Computed values

[HSE06] missing Si atom close to the SiO2/Si(110) heterointerface, 2.9 Å into the Si from interface 1, at a site bonded to 4 Si (remark: one site in one model; one charge is only metastable; a nearby site is lower; a lower state of another sort isn't counted; this method missed its lab check): E_t − E_v (+1/0), Si = -0.04 eV, trap depth below the Si conduction band, +1/0 transition = 1.16 eV, thermodynamic charge-state transition energy (+1/0) measured from the valence band top of amorphous SiO2 = 3.50 eV, E_C − E_t (+1/0, a-SiO2) = 3.97 eV
[TASK] an N vacancy near the interface of Si3N4 on Si(111), 5.1 Å into the amorphous Si3N4 from interface 2, at a site bonded to 3 Si (remark: one site in one model; a metastable level in HSE06; not converged with the cell's size; the same calculation in HSE06 missed its lab check): E_t − E_v (0/-1), Si = 0.31 eV
[r2SCAN] H interstitial near the interfaces of Hf0.5Zr0.5O2 on SiO2 on Si(001), 4.8 Å into the amorphous Hf0.5Zr0.5O2 from interface 2, the first interface of SiO2 with Hf0.5Zr0.5O2, bonded to 1 O at charge +1, bonded to 1 Hf + 2 Zr at charge -1 (remark: one site in one model; one charge is only metastable; the H stays a proton, with its electrons on the stack's own atoms; the same calculation in HSE06 missed its lab check): E_t − E_v (+1/0), Si = 0.95 eV, E_t − E_v (0/-1), Si = -1.05 eV
[HISS] O vacancy complexed with added hydrogen near the interface of a HfO2 film with its Si(001) substrate, 0.3 Å into the amorphous HfO2 from interface 1, the upper (001) face of Si against HfO2 (remark: one site in one model; the passivant doesn't stay bonded at the defect; includes a wider rearrangement of the stack; its depth differs with its charge; the same calculation in HSE06 missed its lab check): E_t − E_v (+3/+1), Si = 1.08 eV